{"formula": "CH3CH2I(ad) → CH2CH2I(ad) + H(ad) on Cp/Rh(111) (Cp precoverage 1.9 × 10¹⁴ cm⁻²)", "case": "1.57 nm² cell", "xc": "harmonic transition-state theory on optB88-vdW//rev-vdW-DF2", "remark": "the same calculation in rev-vdW-DF2 missed its lab check on clean surfaces' barriers; only an estimate, as no saddle converged; further bonds break past the saddle", "200 °C forward rate constant, log10(k/s⁻¹)": 4.5, "300 °C forward rate constant, log10(k/s⁻¹)": 5.9, "400 °C forward rate constant, log10(k/s⁻¹)": 6.9}
{"formula": "clean Si(100)-p(2×2) with buckled dimers", "case": "C atom (bonded to 2 C and O) of intact adsorbed phenol, coverage 0.85 per nm²", "xc": "r2SCAN ΔSCF on r2SCAN+rVV10 geometries", "remark": "not checked against measurements; less sure, as electrons probably drifted into a level that the hole pulls down", "core-level C 1s binding-energy shift (relative to C bonded to O and 2 C in gaseous phenol) [eV]": -1.27, "final-state (screening) part of the C 1s shift (relative to C bonded to O and 2 C in gaseous phenol) [eV]": -2.06}
{"formula": "wurtzite GaN", "sg": "P63mc, #186", "case": "Mn-P pair (Mn_Ga–P_N), charge +2, spin 1, about C3v symmetry, nucleus: Mn with 3 N at 1.80 Å and 1 P at 2.16 Å, part of the defect and with the most spin", "xc": "DD-PBE0 on HSE06 geometries", "remark": "not checked against measurements", "⁵⁵Mn quadrupole coupling constant C_Q [MHz]": 5.29}
{"formula": "3C-GaP", "case": "N-vacancy pair (N_P–V_P), charge -1, atom: Ga with 1 N at 2.08 Å, 2 P at 2.44 to 2.60 Å and 1 Ga at 2.84 Å, 2.1 Å from the defect", "xc": "PBEsol ΔSCF on r2SCAN geometries", "remark": "such values missed their lab check, which had only other elements; one k-point can split like atoms by about 0.3 eV", "ΔE_B(Ga 2p) relative to the perfect crystal [eV]": -0.45}
{"formula": "monoclinic HfO2", "case": "In-Mg pair (In_Hf–Mg_Hf), charge -1", "xc": "DFT-r2SCAN", "remark": "such values missed their lab check", "initial-state O 1s core-level binding energy shift relative to the pristine crystal for an atom 1.3 Å from the defect center [eV]": -0.60, "initial-state O 1s core-level binding energy shift relative to the pristine crystal for an atom 1.8 Å from the defect center [eV]": 1.79, "initial-state O 1s core-level binding energy shift relative to the pristine crystal for an atom 2.4 Å from the defect center [eV]": -0.30, "initial-state O 1s core-level binding energy shift relative to the pristine crystal for an atom 2.7 Å from the defect center [eV]": -0.65, "initial-state O 1s core-level binding energy shift relative to the pristine crystal for an atom 2.9 Å from the defect center [eV]": -0.31, "initial-state O 1s core-level binding-energy shift relative to the perfect crystal (single atom 3.0 Å from the defect center, lower value of the 2 inequivalent sites at that distance) [eV]": -0.58}
{"formula": "TS3 for Si-N bond rupture in SiF3-NHSi(OH)3, a cluster representing silicon nitride, by the fluorine anion F⁻ in aqueous solution", "case": "3 further explicit waters, etchant at 1 mol/L, associative path; at this point: 2 H transfers", "xc": "B3LYP-D4/C-PCM", "length of the Si–N bond to the leaving group [Å]": 1.888, "modulus of the imaginary frequency ω_i [cm-1]": 1058}
{"formula": "In-Ga-Zn oxide (amorphous, 3:1:1 metal atomic ratio)", "case": "H atom (neighbours Ga at 1.58 Å (which has 3 O), In at 2.23 Å (4 O); nearest O at 2.29 and 2.47 Å) at an O vacancy with one H 3.0 Å away (charge 0; as H on metal; the missing O was bonded to 2 In, 1 Ga and 1 Zn; the metals nearest to the vacant site are In at 2.0 Å, In at 2.1 Å, In at 2.5 Å, Zn at 2.6 Å and Ga at 3.2 Å)", "xc": "DFT-r2SCAN", "remark": "a learned potential made the glass; this form is never the stable one in HSE06", "site-projected s spin magnetisation (PAW sphere) [electrons]": 0.013}
{"formula": "h-BN", "case": "C-vacancy pair (C_B–V_N), at the measured lattice, charge -2, atom: N with 2 B at 1.44 to 1.49 Å and 1 C at 1.85 Å, 1.3 Å from the defect", "xc": "r2SCAN ΔSCF", "remark": "such values missed their lab check", "ΔE_B(N 1s) relative to the perfect crystal [eV]": -2.05, "N 1s initial-state CLS vs. defect-free bulk [eV]": -1.17, "final-state contribution to the N 1s core-level shift relative to the perfect crystal [eV]": -0.88}
{"formula": "initially bare monoclinic WO3(001), after replacing 0.9 O per nm² by 2 Br each", "case": "reaction O(surface) + Br2(g) → 2 Br(surface) + 1/2 O2(g), 1.08 nm² cell", "xc": "RPBE//r2SCAN+rVV10", "remark": "not checked against measurements", "integral reaction energy at this coverage, averaged from zero coverage [eV]": 1.94}
{"formula": "reaction Hf(cyclo[CCHCHCHCH])(N(CH3)2)3* → Hf(N(CH3)2)3* + cyclo[CCHCHCHCH]* on Si-terminated HfSi(210) (axes b < c < a)", "xc": "rev-vdW-DF2", "TS Hf···C distance (bond cleavage) [Å]": 2.62, "magnitude of the imaginary vibrational wavenumber at the saddle point, slab kept rigid [cm-1]": 27, "total net Bader charge of the adsorbed species in the TS geometry [e]": -1.31, "zero-point energy contribution to the forward activation barrier [eV]": -0.01}
{"formula": "single C atom on free-standing 1L h-BN with a four-atom vacancy of one B plus its three first neighbours", "xc": "rev-vdW-DF2 on r2SCAN+rVV10 geometries", "remark": "r2SCAN+rVV10 missed the one such barrier measured; bonds of the sheet break open; the top is no saddle, but the path's highest minimum; partly strain, at r2SCAN+rVV10's lattice constant", "transition-state energy E_TS for penetration (isolated-atom reference) [eV]": -5.72, "energy at the highest point of the path through the sheet, relative to an adatom on the pristine sheet [eV]": -4.58}
{"formula": "fluorinated anatase TiO2(101), with 5.2 terminal F and 5.2 bridging F per nm², after adsorbing 3.4 HF per nm²", "case": "1.16 nm² cell", "xc": "r2SCAN+rVV10", "remark": "a rebuilt layer, which a real surface needn't reach; from a provisional projection", "mean ICOHP in the starting surface of the oxygen–titanium back bonds that remain intact, surface O subsequently bonded to 1 added H [eV]": -3.98, "average O-Ti back-bond ICOHP after surface modification (unbroken bonds, surface O with 1 added H) [eV]": -3.87}